Computed values

A sheet of AsSbSTe2 was studied in HSE06+D3(BJ) (remark: doubtful), where its valence band maximum below the vacuum level equals 6.00 eV. An ultrathin sheet of Ge4SSeTe2 was studied in vdW-DF-cx, where its valence band maximum below the vacuum level equals 4.45 eV. Within rSCAN, an ultrathin sheet of ScSbSe2Te (both in-plane lattice constants changed by +0.5%) (remark: doubtful) is found to have a valence band maximum below the vacuum level of 6.36 eV. Within LDA, an ultrathin sheet of BiSnSbTe4 (uniaxial strain of +3% in the sheet plane, transverse to the shortest primitive vector) is found to have a valence band maximum below the vacuum level of 5.32 eV. Within PBE+D3, an ultrathin sheet of Ga2ZnSe4 is found to have a valence band maximum below the vacuum level of 4.68 eV. An ultrathin sheet of TiSSe was studied in WC (remark: doubtful), where its valence band maximum below the vacuum level equals 6.27 eV. An ultrathin sheet of Al2MgH8 was studied in r2SCAN, where its valence band maximum below the vacuum level equals 8.18 eV. Within PBEsol, an ultrathin sheet of AuHO2 (uniaxial Δa/a0 = +1.5% at fixed transverse dimensions, with a the shortest lattice vector) (remark: doubtful) is found to have a valence band maximum below the vacuum level of 6.44 eV. An ultrathin sheet of BiSbSe3 (both in-plane lattice constants changed by +1.2%) was studied in PBE, where its valence band maximum below the vacuum level equals 5.75 eV. Within LDA, a sheet of GeSe is found to have a valence band maximum below the vacuum level of 4.40 eV. An ultrathin sheet of Bi2Se3 was studied in PBE, where its valence band maximum below the vacuum level equals 5.98 eV. Within HSE06, a sheet of MnNi2Cl6 is found to have a valence band maximum below the vacuum level of 7.59 eV. An ultrathin sheet of Hf6S10TeSe (both in-plane lattice constants changed by +1%) was studied in PW91 (remark: doubtful), where its valence band maximum below the vacuum level equals 6.00 eV. An ultrathin sheet of ZrPtSSe3 (both in-plane lattice constants changed by -0.75%) was studied in PBE (remark: doubtful), where its valence band maximum below the vacuum level equals 5.40 eV. Within PBEsol, an ultrathin sheet of NbNaCl6 (both in-plane lattice constants changed by +1.5%) is found to have a valence band maximum below the vacuum level of 7.68 eV. An ultrathin sheet of W3SnSe6Te2 was studied in PBE0@PBE (remark: doubtful: the step to a band edge, which was taken from another method's bands, may not hold here), where its valence band maximum below the vacuum level equals 5.01 eV. An ultrathin sheet of MoWSe4 was studied in r2SCAN, where its valence band maximum below the vacuum level equals 5.43 eV. Within PBEsol, an ultrathin sheet of MoSSe is found to have a valence band maximum below the vacuum level of 5.61 eV. An ultrathin sheet of Sb4S3SeTe2 (uniaxial strain of -2.4% in the sheet plane, transverse to the shortest primitive vector) was studied in HSE06@PBE (remark: doubtful), where its valence band maximum below the vacuum level equals 5.38 eV. An ultrathin sheet of CrPS4 was studied in PBEsol, where its valence band maximum below the vacuum level equals 5.65 eV. Within r2SCAN+rVV10, an ultrathin sheet of Zr2S3Se is found to have a valence band maximum below the vacuum level of 6.48 eV. Within BLYP, an ultrathin sheet of PbBr2 is found to have a valence band maximum below the vacuum level of 6.74 eV. An ultrathin sheet of MoWTe4 was studied in rev-vdW-DF2, where its valence band maximum below the vacuum level equals 5.01 eV. Within HSE06@PBE, an ultrathin sheet of GeBi2Te4 (both in-plane lattice constants changed by +3%) (remark: doubtful) is found to have a valence band maximum below the vacuum level of 4.99 eV. An ultrathin sheet of BiCl3 (both in-plane lattice constants changed by +1.2%) was studied in PBEsol+D3, where its valence band maximum below the vacuum level equals 7.66 eV. An ultrathin sheet of TiS2 (with the lattice vectors of TiSe2) was studied in HSE06, where its valence band maximum below the vacuum level equals 6.60 eV. Within r2SCAN, an ultrathin sheet of BP is found to have a valence band maximum below the vacuum level of 5.28 eV. An ultrathin sheet of PtO2 (both in-plane lattice constants changed by +0.8%) was studied in HSE06@PBE, where its valence band maximum below the vacuum level equals 8.03 eV. Within HSE03, a sheet of WMoS4 (on the lattice of WMoSe4) is found to have a valence band maximum below the vacuum level of 5.94 eV. Within r2SCAN, an ultrathin sheet of HfSSe (+1.6% uniaxial strain along the shortest lattice vector) (remark: doubtful) is found to have a valence band maximum below the vacuum level of 5.96 eV. An ultrathin sheet of GeSb2Te4 was studied in HSE06@PBE (remark: doubtful: differences from other cells or methods may come from unequal k-meshes, smearings or other settings), where its valence band maximum below the vacuum level equals 5.14 eV. Within rSCAN, an ultrathin sheet of WSSe (both in-plane lattice constants changed by +1.5%) (remark: doubtful) is found to have a valence band maximum below the vacuum level of 5.25 eV.